Formula; Symmetry; System; Functional; Remark; Result
cubic antiperovskite Ba3SnO; -; S atom occupying a Sn lattice site (S_Sn), 1 in 7; PBEsol; -; substitution energy -0.65 eV
Ba3Au intermetallic; No. 166; -; PET-OMAD-S (machine-learned potential); -; "shear modulus (Hill average) 4.95 GPa; Young's modulus (Hill average) 12.52 GPa; elastic constant C11 19.91 GPa; elastic constant C12 3.29 GPa; elastic constant C13 3.93 GPa; elastic constant C33 17.89 GPa"
yttrium indium nitride Y9In3N2; No. 164; Pb atom occupying an In lattice site (Pb_In) (site 2 of 2), 1 in 6; r²SCAN+rVV10; -; substitution energy 0.08 eV
Ti5C4O; No. 71; -; MACE-MPA-0 (machine-learned potential); -; "shear modulus (Hill average) 178.2 GPa; Young's modulus (Hill average) 435.6 GPa; Poisson's ratio (Hill average) 0.222; longitudinal speed of sound in a polycrystal 10.03 km/s; transverse speed of sound in a polycrystal 5.991 km/s; elastic Debye temperature 911.8 K"
LaY2In6 intermetallic; No. 191; neutral Y-site vacancy (V_Y), 27-atom cell, from the pure elements; PET-OMat-S (machine-learned potential); -; formation energy 1.83 eV
Pt5AlSn intermetallic; No. 123; neutral Sn on the Pt site (Sn_Pt) (12-fold site), 28-atom cell; r2SCAN; -; "mean outward shift of the defect site's first shell of neighbours 0.027 Å; largest shift of a host atom 0.163 Å"
Zr2AgIn intermetallic; No. 123; Cd atom occupying an Ag lattice site (Cd_Ag), 1 in 8; r²SCAN+SOC; doubtful: it includes the strain energy of another functional's geometry; substitution energy -0.17 eV
PtSSe; No. 156; neutral Pt on the Se site (Pt_Se) (site 2 of 3), 36-atom cell; r²SCAN+rVV10; -; "mean outward shift of the defect site's first shell of neighbours -0.138 Å; largest shift of a host atom 0.283 Å"